First-principles data

Crystal & Space group & System & Theory & Remark & Result \\
\hline
AgNi$_{2}$GaF$_{8}$ & Cmmm & neutral missing fluorine atom (v$_\text{F}$) (2-fold site), supercell of 24 atoms & DFT-PBEsol & - & M$_{tot}$ per cell 7 μ_B; largest atomic spin magnetic moment 1.671 μ_B \\
Au4InSb3O8 & R-3m & - & r²SCAN-L & - & computed VBM–CBM gap 0.53 eV \\
V$_{2}$W & I4/mmm & neutral oxygen interstitial (O$_\text{i}$), 27-atom supercell, V-rich conditions & DFT (r2SCAN) & - & defect formation enthalpy ΔH$_{f}$ -2.98 eV \\
Ti$_{3}$MnCr$_{4}$ & Im-3m & - & DFT-PBEsol & - & average volume per atom 12.5 A^3/atom \\
Zn$_{3}$S$_{2}$Te(11-20) surface & P3m1 & thickness t = 7.9 Å & hybrid DFT (HSE06) & - & computed minimum direct band gap 2.789 eV \\
LiSbF$_{6}$ & R-3 & mercury at the lithium position (Hg$_\text{Li}$), 1-in-4 replacement & hybrid DFT (HSE06) & doubtful: it includes the strain energy of another functional's geometry & substitution energy 5.74 eV \\
NbRu$_{5}$Si$_{4}$(110) surface & P4/mmm & thickness t = 8.2 Å & DFT-PBEsol & - & surface energy σ 2.27 J/m^2 \\
ScSbSe & - & (110)-cut slab, ≈11-Å-thick layer with the outermost Sc substituted by Y, indices in the ordered crystal's lattice basis & DFT (LDA) & - & E$_{vac}$ − E$_{F}$ 3.73 eV \\
BaIr$_{4}$Ge$_{6}$(001) surface & I-42m & thickness t = 9.0 Å & r²SCAN+rVV10+SOC & - & surface energy σ 1.24 J/m^2 \\
RuCrO4(010) surface & Cmmm & thickness t = 9.6 Å & optB86b-vdW & doubtful & E$_{vac}$ − E$_{F}$ 6.00 eV \\
Ti2TaMn & P4/mmm & - & DFT (r2SCAN) & - & E$_{f}$ -0.03 eV/atom \\
AgCuZn$_{2}$(11-20) surface & R-3m & thickness t = 6.9 Å & vdW-DF-C09 & doubtful & near-Fermi-level density of states (DOS, window half-width ≈ 0.2 eV) 0.401 states/eV per atom \\
ordered Zr$_{0.8}$Ti$_{0.2}$N & R-3m & - & PET-OMat-S (machine-learned potential) & - & Voigt–Reuss–Hill shear modulus 135.1 GPa; Young's modulus E in the Hill approximation 341.3 GPa; single-crystal elastic constant C11 405.1 GPa; single-crystal elastic constant C12 142.2 GPa; single-crystal elastic constant C13 167.9 GPa; single-crystal elastic constant C33 393.7 GPa \\
ordered Hf$_{1.5}$Ti$_{0.5}$VTa$_{2}$C$_{5}$ & Pm & - & MACE-MPA-0 (machine-learned potential) & - & incompressibility 308 GPa \\
ordered Mg$_{0.25}$Zn$_{0.75}$S$_{0.25}$Se$_{0.75}$ & Cm & antimony at the magnesium position (Sb$_\text{Mg}$), 1-in-4 replacement & hybrid DFT (HSE06) & - & computed widest DOS gap near the Fermi level E$_{F}$ 0.681 eV; computed HOMO-LUMO gap 0.000 eV \\
Ta2Pt & I4/mcm & - & mTASK & - & computed VBM–CBM gap 0.00 eV \\
ordered CdS$_{0.4}$Te$_{0.6}$ & Imm2 & neutral missing cadmium atom (v$_\text{Cd}$) (next to 4 Te), 30-atom supercell, elemental reference states & DFT (r2SCAN) & - & defect formation enthalpy ΔH$_{f}$ 2.84 eV \\
CaCoGa$_{4}$ & P2$_{1}$/m & iridium at the cobalt position (Ir$_\text{Co}$), 1-in-4 replacement & DFT (r2SCAN) & - & lattice parameter a 4.092 Å; lattice constant b 6.551 Å; lattice constant c 8.055 Å; ⟨d$_{NN}$⟩ (dopant site, 7-fold coordination) 2.528 Å; relative change in mean atomic volume 1.723 % \\
PtCu$_{3}$(100) surface & I4/mmm & thickness t = 5.6 Å & r²SCAN+SOC & - & surface energy σ 1.87 J/m^2 \\
LaCr$_{6}$S$_{8}$ & R-3 & neutral boron interstitial (B$_\text{i}$), supercell of 30 atoms & DFT (r2SCAN) & - & near-Fermi-level density of states (DOS, window half-width ≈ 0.4 eV) 0.457 states/eV per atom \\
KAg3ZrSe4 & P-43m & Br substituting for Se, 1 in 16 & optB86b-vdW & doubtful: it includes the strain energy of another functional's geometry & substitution energy 0.68 eV \\
ordered NbCoSi$_{0.75}$Ge$_{0.25}$ & P-43m & - & HSEsol & - & harmonic mean of the directional hole effective masses 0.555 mₑ \\
Mg$_{5}$Sc$_{3}$ & I4/mmm & - & DFT-PBEsol & - & single-crystal elastic constant C33 58.07 GPa; single-crystal elastic constant C44 51.98 GPa; polycrystalline Poisson's ratio ν (Hill average) 0.270; polycrystalline longitudinal elastic wave velocity v$_{l}$ 5.938 km/s; transverse sound velocity v$_{t}$ of the polycrystalline aggregate 3.335 km/s; θ$_{D}$ from the mean sound velocity 391.9 K \\
Si3Ge2Sn & I-4m2 & (100) surface, 6.0 Å film, hydrogen-capped & hybrid DFT (HSE06) & - & computed VBM–CBM gap 1.55 eV \\